Computed values

Task: estimate the r2SCAN+rVV10 result for hexagonal WSe₂(0001) with a hexagonal MoSe₂(0001) overlayer.
Answer: work of separation per unit area 0.384 J m⁻², shortest nearest-neighbour distance across the interface 3.70 Å and interfacial dipole shift 0.0948 eV

Task: estimate the r2SCAN+rVV10 result for rhombohedral Bi₂Te₃(0001) with a tetragonal Sr₄As₂O(101) overlayer.
Answer: work of separation per unit area 0.592 J m⁻², shortest nearest-neighbour distance across the interface 2.65 Å and interfacial dipole shift -1.62 eV

Q: What does r2SCAN+rVV10 give for orthorhombic Ta₃N₅(001) with a rhombohedral GeTe(112̄0) overlayer?
A: The work of separation per unit area is 1.02 J m⁻², the shortest nearest-neighbour distance across the interface is 1.97 Å and the interfacial dipole shift is 1.55 eV.

Task: estimate the r2SCAN+rVV10 result for tetragonal AgAuF₄(100) with a TiO₂(112) (I4₁/amd) overlayer.
Answer: work of separation per unit area 0.612 J m⁻², shortest nearest-neighbour distance across the interface 2.15 Å and interfacial dipole shift 0.756 eV